First-principles data

Formula & Symmetry & Case & Functional & Remark & Result & experiment \\
\hline
O$_9$Pb$_3$Ti$_2$Zr & P4mm & +2.4% uniaxial strain along [001] & MACE-MPA-0 (machine-learned potential) & - & energy relative to the unstrained cell 0.671 meV/atom; uniaxial stress, positive in tension 0.633 GPa & - \\
N$_5$NbTi$_4$ & I4/m & +3% biaxial strain in the (001) plane & PET-OMat-S (machine-learned potential) & - & energy relative to the unstrained cell 29.71 meV/atom; mean in-plane stress, positive in tension 14.79 GPa & - \\
ordered Sr$_{0.5}$Ca$_{0.5}$SnO$_3$ & P4/mmm & - & DFT (PBEsol) & - & mean electron mass 0.21 electron masses & - \\
Co4Cu3Al7 & P3m1 & +0.8% uniaxial strain along [11-20] & DFT (PBE) & - & calculated band gap 0.00 eV & - \\
Cl$_6$CuInRb$_2$ & Fm$\bar{3}$m & +2.4% biaxial strain in the (001) plane & r2SCAN meta-GGA & - & volume 26.2 Å³ per atom & - \\
CrB-type BV & - & +1.5% biaxial strain in the (001) plane & DFT (PBE) & - & density of states within about 0.2 eV of the Fermi level 0.322 states/eV per atom; mean Fermi velocity 3.774 10⁵ m/s; energy relative to the unstrained cell 7.934 meV/atom; mean in-plane stress, positive in tension 9.107 GPa & - \\
ScTaB4 & Pmmm & -1.5% biaxial strain in the (001) plane & DFT (PBE) & - & longest distance from B to its first shell of neighbours 1.819 Å; strain normal to the (001) plane 0.473 % & - \\
MoN & P6$_3$/mmc & - & vdW-DF-cx & doubtful: it includes the strain energy of another functional's geometry & energy of formation -0.64 eV per atom & MoN (phase not stated): formation enthalpy = -17 kcal/mol \\
Ge$_2$Lu$_2$O$_5$ & P$\bar{3}$m1 & - & HSE06@PBE & - & calculated smallest direct gap 1.852 eV & - \\
CdO & Fm-3m & - & PBE+U & - & elastic constant C44 60.97 GPa; Poisson's ratio (Hill average) 0.320; longitudinal speed of sound in a polycrystal 5.259 km/s; transverse speed of sound in a polycrystal 2.708 km/s; elastic Debye temperature 378.0 K & Debye temperature = 415 K (cubic) \\
graphite (C) & P63/mmc & +2% biaxial strain in the (0001) plane & rVV10 & doubtful & lattice constant c 6.762 Å & unstrained C (graphite (A9), P63/mmc): a = 2.46, c = 6.75 Å \\
O$_5$SbTa & P2/m & - & MS2 & - & mean electron mass 0.29 electron masses & - \\
Al$_2$Si$_2$Y & P$\bar{3}$m1 & at 6 GPa & DFT (PBEsol) & - & lowest optical phonon at the zone centre (negative if imaginary) 164.0 cm⁻¹ & - \\
ordered Si$_{0.5}$Sn$_{0.5}$ & R3m & - & PET-OMAD-S (machine-learned potential) & - & volume 26.9 Å³ per atom & - \\
AlLaLu$_2$O$_6$ & Amm2 & - & CHGNet 0.3.0 (machine-learned potential) & - & shear modulus (Hill average) 52.33 GPa; Young's modulus (Hill average) 140.2 GPa; Poisson's ratio (Hill average) 0.340; longitudinal speed of sound in a polycrystal 5.233 km/s; transverse speed of sound in a polycrystal 2.579 km/s; elastic Debye temperature 367.5 K & - \\
CsPbBr2Cl & P4/mmm & - & r2SCAN meta-GGA & - & hole mass (harmonic mean over directions) 0.189 m_e & - \\